When neutral interstitial silver in Ag (pure-element reservoirs, 27-atom supercell) is calculated with PBEsol (remark: doubtful), the defect formation enthalpy ΔH_f is 4.78 eV.
We ran MACE-MPA-0 (machine-learned potential) on a neutral Ti-on-Pt antisite in Ti2PtNiSi2 (Pmc21) (24-atom cell, from the pure elements) and found that its defect formation enthalpy ΔH_f is 1.46 eV.
We ran PET-MAD-S 1.6+D3(BJ) (machine-learned potential) on a neutral Al-on-Ga antisite in GaAlAsSb (R3m) (28-atom cell, from the pure elements) and found that its defect formation enthalpy ΔH_f is -0.24 eV.
When a neutral carbon antisite on the silicon site (site 4 of 4) in C5MoSi4 (R3m, no. 160) (pure-element reservoirs, 40-atom supercell) is calculated with LDA (remark: doubtful: it includes the strain energy of another functional's geometry), the defect formation enthalpy ΔH_f is 3.85 eV.
We ran r2SCAN on a neutral C interstitial in D023 ZrAl3 (I4/mmm) (40-atom cell, Al-rich) and found that its defect formation enthalpy ΔH_f is 1.40 eV.
When a neutral molybdenum antisite on the tungsten site in MoSe2Te2W (P-6m2, no. 187) (24-atom supercell, -0.75% in-plane biaxial strain, (0001)-oriented in the ordered crystal's frame, pure-element reservoirs) is calculated with vdW-DF (remark: doubtful: it includes the strain energy of another functional's geometry), the defect formation enthalpy ΔH_f is -0.71 eV.
We ran SevenNet-l3i5 (machine-learned potential) on a neutral vacant oxygen site (next to 1 Hf and 2 Ti) in GeHfO8Ti2 (P2/m, no. 10) (pure-element reservoirs, 24-atom supercell) and found that its defect formation enthalpy ΔH_f is 5.15 eV.
We ran PBE+D3(BJ) on a neutral magnesium antisite on the iodine site in CdI2-type I2Mg (I-rich case, periodic cell with 27 atoms) and found that its defect formation enthalpy ΔH_f is 8.49 eV.
We ran PBE on a neutral Na vacancy (site 1 of 2) in NaO (P-62m) (36-atom cell, Na-rich) and found that its defect formation enthalpy ΔH_f is 2.30 eV.
When a neutral S vacancy (site 2 of 3) in HfSSe (P3m1) (36-atom cell, from the pure elements) is calculated with PBE+D3(BJ), the defect formation enthalpy ΔH_f is 4.31 eV.
When a neutral vacant aluminum site (site 1 of 5) in Al5InN6 (Cm, no. 8) (pure-element reservoirs, 36-atom supercell) is calculated with PET-OMat-S (machine-learned potential), the defect formation enthalpy ΔH_f is 9.13 eV.
We ran PBEsol on a neutral cobalt antisite on the nickel site in CoNiSi4 (Pmmn, no. 59) (pure-element reservoirs, 24-atom supercell) and found that its defect formation enthalpy ΔH_f is -0.31 eV.
When a neutral In vacancy in Ac3In (P63/mmc) (24-atom cell, Ac-rich) is calculated with r2SCAN+D3(BJ), the defect formation enthalpy ΔH_f is 2.30 eV.
When a neutral Tl-on-Ga antisite in TlGaSe2 (P-6m2) (32-atom cell, from the pure elements) is calculated with LDA (remark: doubtful: it includes the strain energy of another functional's geometry), the defect formation enthalpy ΔH_f is 0.56 eV.
We ran SevenNet-0 (machine-learned potential) on a neutral Ni vacancy (next to 4 Fe, 4 Ni and 4 Pd) in MnFePd3Ni3 (P-4m2) (32-atom cell, from the pure elements) and found that its defect formation enthalpy ΔH_f is 0.99 eV.
When a neutral vacant boron site (site 1 of 6) in B3N2P (Cm, no. 8) (pure-element reservoirs, 36-atom supercell) is calculated with PBE (remark: doubtful: it includes the strain energy of another functional's geometry), the defect formation enthalpy ΔH_f is -0.61 eV.
We ran MACE-MPA-0 (machine-learned potential) on a neutral vacant oxygen site (site 1 of 4) in Ba3HfO9Zr2 (P2/m, no. 10) (pure-element reservoirs, 30-atom supercell) and found that its defect formation enthalpy ΔH_f is 6.43 eV.
We ran LDA on neutral interstitial tellurium in HfTe2 (P-3m1, no. 164) (Hf-rich case, periodic cell with 27 atoms) (remark: doubtful: it includes the strain energy of another functional's geometry) and found that its defect formation enthalpy ΔH_f is 3.85 eV.
When a neutral Ge-on-Si antisite (4-fold site) in GeSi5N8 (R-3m) (28-atom cell, from the pure elements) is calculated with PBE (remark: doubtful: it includes the strain energy of another functional's geometry), the defect formation enthalpy ΔH_f is 2.20 eV.
We ran PBE+D3 on a neutral gold antisite on the indium site (site 1 of 3) in Au2In3Sn (R3m, no. 160) (pure-element reservoirs, 24-atom supercell) (remark: doubtful: it includes the strain energy of another functional's geometry) and found that its defect formation enthalpy ΔH_f is 0.26 eV.
When a neutral vacant oxygen site (next to 4 Ga) in Ga3O6Sc (P-3m1, no. 164) (pure-element reservoirs, 30-atom supercell) is calculated with PBE, the defect formation enthalpy ΔH_f is 4.32 eV.
When a neutral arsenic antisite on the sulfur site (site 2 of 3) in a sheet of As4S3Se3 (pure-element reservoirs, 30-atom supercell) is calculated with PBE, the defect formation enthalpy ΔH_f is 1.12 eV.
We ran PBEsol on a neutral tantalum antisite on the niobium site (site 1 of 2) in N5Nb4Ta (P-6m2, no. 187) (pure-element reservoirs, 40-atom supercell) and found that its defect formation enthalpy ΔH_f is 0.03 eV.
We ran r2SCAN on a neutral vacant oxygen site (site 2 of 3) in O8Si3Sn (Immm, no. 71) (pure-element reservoirs, 48-atom supercell) and found that its defect formation enthalpy ΔH_f is 6.76 eV.
When a neutral oxygen interstitial in Pd (pure-element reservoirs, 27-atom supercell) is calculated with PBE (remark: doubtful), the defect formation enthalpy ΔH_f is 1.22 eV.
We ran PBE on a neutral O vacancy (site 5 of 5) in SiO2 (C2) (36-atom cell, O-rich) (remark: doubtful: it includes the strain energy of another functional's geometry) and found that its defect formation enthalpy ΔH_f is 5.19 eV.
We ran MACE-MPA-0 (machine-learned potential) on a neutral antimony antisite on the phosphorus site in AlGaPSb (P3m1, no. 156) (pure-element reservoirs, 36-atom supercell) and found that its defect formation enthalpy ΔH_f is 0.30 eV.
When a neutral B interstitial in rock-salt HfC (Fm-3m) (32-atom cell, Hf-rich) is calculated with TPSS (remark: doubtful: it includes the strain energy of another functional's geometry), the defect formation enthalpy ΔH_f is 2.72 eV.
When a neutral vacant oxygen site (site 2 of 5) in Mg2O5Zn3 (R3m, no. 160) (pure-element reservoirs, 30-atom supercell) is calculated with MACE-MPA-0 (machine-learned potential), the defect formation enthalpy ΔH_f is 5.87 eV.
We ran PBE on a neutral boron interstitial in CHfN2Ti2 (P3m1, no. 156) (pure-element reservoirs, 24-atom supercell) and found that its defect formation enthalpy ΔH_f is 3.32 eV.
When a neutral vacant oxygen site (site 3 of 3) in BaO6SrTa2 (P4/mmm, no. 123) (pure-element reservoirs, 30-atom supercell) is calculated with PBEsol, the defect formation enthalpy ΔH_f is 6.42 eV.
When a neutral vacant nitrogen site (site 2 of 3) in N6Sc5Y (P-3m1, no. 164) (pure-element reservoirs, 36-atom supercell) is calculated with PET-OMAD-S (machine-learned potential), the defect formation enthalpy ΔH_f is 3.48 eV.